Calculated properties

Within PBEsol on HSE06 geometries, the vacancy-P pair (V_Ge–P_Ge) in diamond-cubic Ge (at the measured lattice, charge -2, spin 1/2, about Cs symmetry, nucleus: Ge with 4 Ge at 2.45 to 2.46 Å, 4.29 Å from the atom with the most spin, mean of 2 alike) (remark: probably depends on the cell's size; sensitive to the k-mesh) is found to have a Voronoi spin population of the atom of 0.019 electrons.
Sb substituting for B at the (111) coherent twin boundary in BP (F-43m, cubic) (rotational twin, charge state 0) was studied in HSE06 on r²SCAN geometries (VASP) (remark: not checked against measurements; a lower structure may be missing), where its segregation energy at the site closest to the fault plane (negative = bound) equals 0.136 eV and its segregation energy at the lowest-energy site near the fault (negative = bound) equals -0.223 eV.
a (100)-cut slab of θ-Al2O3 (C2/m) with 6 cationic layers and vacuum on both sides (1 oxygen each replaced by 2 chlorine on each side per 33 Å² cell, 2×1 in-plane supercell, Miller indices from a 11.8×2.9×5.6 Å cell) was studied in one-shot HSE06 on r²SCAN+rVV10 orbitals and geometries (remark: not checked against measurements), where its γ_surf (mean of both faces, relative to the crystal and free HCl and H2O at 0 K) equals 0.96 J/m², its energy relative to bulk α-corundum (R-3c) and free HCl and H2O at 0 K equals 207.6 meV per cation, its parent-phase energy relative to α-corundum (R-3c) equals 45.1 meV per cation, its ΔE_rxn per O exchanged for 2 Cl (clean-slab reference, HCl consumed, H2O formed, negative if favored) equals 0.575 eV and its ionization energy shift with respect to the bare film (referenced to the bulk band edge, average of both faces) equals 2.55 eV.
The Sr-Sr pair (Sr_Hf–Sr_Hf) in polar orthorhombic HfO2 (Pca2_1, orthorhombic) (charge 0, spin 1, about C1 symmetry, nucleus: Hf with 7 O at 2.02 to 2.27 Å, 4.01 Å from the atom with the most spin) was studied in DD-PBE0 on HSE06 geometries (remark: the electron may be partly the host's own), where its Voronoi spin population of the atom equals 0.011 electrons.
Within LDA, antipolar orthorhombic (Pbca) HfO2 with Al on 3.12% of the cation sites and V on 3.12% of the cation sites (stress-free, one quasi-random Hf30AlVO64 cell) (remark: not checked against measurements) is found to have a smallest of the three pseudocubic lattice parameters of 4.931 Å, a second-longest pseudocubic lattice parameter of 4.985 Å and a longest pseudocubic lattice parameter of 5.151 Å.
Within RPBE//r²SCAN+rVV10, the etch step *TaCl + *Cl → TaCl2(g) (the Ta is an adatom, and takes Cl from the terrace) on Ta(110) with 0.8×10¹⁴ Cl/cm² on its terrace (cell area 1.23 nm²) (remark: not checked against measurements; its electronic state is in doubt; the product is barely a minimum) is found to have an E_rxn to the adsorbed product state of 0.18 eV.
Within r²SCAN molecular dynamics, the recoil ejection of F from the surface of (-111) facet of monoclinic ZrO2, bare before replacement of O by 2 F at 0.8 nm⁻² (8.194 eV F recoil perpendicular to and away from the surface, site 0.18 Å below the outermost atom, 2 F–Zr surface bonds, cell area 1.33 nm², 0 K, one run) (remark: the fragment may still share charge with the slab where its flight was stopped) is found to have a mag. moment on the F (atomic spheres, 6.01 fs) of 0.00 Bohr magnetons, a mag. moment on the F (atomic spheres, 12.57 fs) of 0.00 Bohr magnetons, a mag. moment on the F (atomic spheres, 18.66 fs) of 0.00 Bohr magnetons, a mag. moment on the F (atomic spheres, 26.87 fs) of 0.00 Bohr magnetons, a mag. moment on the F (atomic spheres, 36.12 fs) of 0.00 Bohr magnetons and a mag. moment on the F (atomic spheres, 44.61 fs) of 0.00 Bohr magnetons.
A Sb substitutional on Se (Sb_Se) in paraguanajuatite (Bi2Se3) (6c site, 3 bismuth neighbours, average distance 2.85 Å, chemical potentials fixed at the pure-element values) was studied in r²SCAN+rVV10 with HSE06 band edges (remark: not checked against measurements), where its ΔHf (EF = E_VBM + Eg/2) equals 1.37 eV and its equilibrium charge state for a mid-gap Fermi level equals -1 e.